monoclinic C4H7N3O2 (#14)
functional: r2SCAN+rVV10 shifted to the HSE06 gap
refractive index (589 nm, 30° from c): 1.49
real part of the refractive index at 589 nm with the electric field 18° off the a axis: 1.91
RI at 589 nm (along b): 1.92

orthorhombic Rb(NH3)2Cl (#72)
functional: r2SCAN+rVV10 shifted to the HSE06 gap
refractive index at 589 nm for light polarized along a: 1.57
RI at 589 nm (along b): 1.57
index of refraction for c-polarized light (589 nm): 1.58

Ba3GeSe4 (Pm)
functional: r2SCAN+rVV10 shifted to the HSE06 gap
real part of the refractive index at 589 nm with the electric field 19° off the a axis: 2.49
refractive index (589 nm, 25° from c): 2.73
RI at 589 nm (along b): 3.57

AgBiF4 (P4/mmm)
functional: r2SCAN shifted to the HSE06 gap + SOC
ordinary refractive index at 589 nm: 1.82
index of refraction for c-polarized light (589 nm): 1.81

monoclinic TiTeSe4 (#12)
functional: r2SCAN+rVV10 shifted to the HSE06 gap
index of refraction for c-polarized light (589 nm): 1.99
RI at 589 nm (along b): 3.08
refractive index along a* (λ = 589 nm): 4.02

monoclinic KLiZnCl4 (#11)
functional: r2SCAN+rVV10 shifted to the HSE06 gap
RI at 589 nm (along b): 1.67
real part of the refractive index at 589 nm with the electric field 9° off the a axis: 1.69
refractive index at 589 nm for light polarized nearly perpendicular to the ab plane: 1.70

monoclinic K3NpSi2O8 (#12)
functional: r2SCAN shifted to the HSE06 gap
refractive index (589 nm, 5° from c): 1.74
RI at 589 nm (along b): 1.75
n(589 nm) nearly ⊥ bc: 1.81

orthorhombic BaYCuTe3 (#63)
functional: r2SCAN+rVV10 shifted to the HSE06 gap
refractive index at 589 nm for light polarized along a: 3.26
RI at 589 nm (along b): 3.18
index of refraction for c-polarized light (589 nm): 3.28

monoclinic Tl2U2HfSe6 (#12)
functional: r2SCAN+rVV10 shifted to the HSE06 gap
real part of the refractive index at 589 nm with the electric field 22° off the a axis: 1.93
real part of the refractive index at 589 nm with the electric field 22° off the b axis: 2.00
n(589 nm, E ⊥ ab): 2.90

C16H16CuO4 (P-1)
functional: r2SCAN+rVV10 shifted to the HSE06 gap
real part of the refractive index at 589 nm with the electric field 40° off the b axis: 1.67
real part of the refractive index at 589 nm with the electric field 28° off the a axis: 1.82
refractive index (589 nm, 46° from c): 1.89

Cs3GeAsSe5 (P21/c)
functional: r2SCAN+rVV10 shifted to the HSE06 gap
real part of the refractive index at 589 nm with the electric field 4° off the a axis: 2.29
RI at 589 nm (along b): 2.51
refractive index at 589 nm for light polarized nearly perpendicular to the ab plane: 2.54

BiIn2Se4 (I4/m)
functional: r2SCAN+rVV10 shifted to the HSE06 gap
ordinary refractive index at 589 nm: 3.49
index of refraction for c-polarized light (589 nm): 2.83

orthorhombic LiSrBi (#62)
functional: r2SCAN shifted to the HSE06 gap + SOC
refractive index at 589 nm for light polarized along a: 3.85
RI at 589 nm (along b): 3.66
index of refraction for c-polarized light (589 nm): 3.96

CsNa2CrS4 (I-42m)
functional: r2SCAN+rVV10 shifted to the HSE06 gap
ordinary refractive index at 589 nm: 2.52
index of refraction for c-polarized light (589 nm): 2.24

triclinic C18H16FN (#2)
functional: r2SCAN+rVV10 shifted to the HSE06 gap
real part of the refractive index at 589 nm with the electric field 30° off the a axis: 1.66
real part of the refractive index at 589 nm with the electric field 36° off the b axis: 1.83
refractive index (589 nm, 33° from c): 1.99

Nb3O7F (Cmmm)
functional: r2SCAN shifted to the HSE06 gap
refractive index at 589 nm for light polarized along a: 2.30
RI at 589 nm (along b): 2.33
index of refraction for c-polarized light (589 nm): 2.42

rhombohedral Fe3Cm(BO3)4 (#155)
functional: r2SCAN+U shifted to the HSE06 gap
ordinary refractive index at 589 nm: 2.04
index of refraction for c-polarized light (589 nm): 1.96

orthorhombic BaPb2S3 (#71)
functional: r2SCAN+rVV10 shifted to the HSE06 gap
refractive index at 589 nm for light polarized along a: 3.30
RI at 589 nm (along b): 3.84
index of refraction for c-polarized light (589 nm): 3.26

rhombohedral Rb6OBr4 (#167)
functional: r2SCAN+rVV10 shifted to the HSE06 gap
ordinary refractive index at 589 nm: 1.66
index of refraction for c-polarized light (589 nm): 1.67

Ag2Se2O7 (P21/c)
functional: r2SCAN shifted to the HSE06 gap
refractive index (589 nm, 45° from c): 2.07
real part of the refractive index at 589 nm with the electric field 40° off the a axis: 2.13
RI at 589 nm (along b): 2.14

orthorhombic CsTaB2O6 (#31)
functional: r2SCAN shifted to the HSE06 gap
refractive index at 589 nm for light polarized along a: 1.77
RI at 589 nm (along b): 1.80
index of refraction for c-polarized light (589 nm): 1.79

Tl3Er2TmTe6 (C2/m)
functional: r2SCAN+rVV10 shifted to the HSE06 gap
RI at 589 nm (along b): 3.44
refractive index at 589 nm for light polarized along a: 3.44
n(589 nm, E ⊥ ab): 3.53

tetragonal Sr3Zn2O4Cl2 (#139)
functional: r2SCAN shifted to the HSE06 gap
ordinary refractive index at 589 nm: 1.95
index of refraction for c-polarized light (589 nm): 1.92

monoclinic CsC2AsH6Se2 (#15)
functional: r2SCAN shifted to the HSE06 gap
refractive index (589 nm, 52° from c): 1.77
RI at 589 nm (along b): 1.85
real part of the refractive index at 589 nm with the electric field 26° off the a axis: 2.07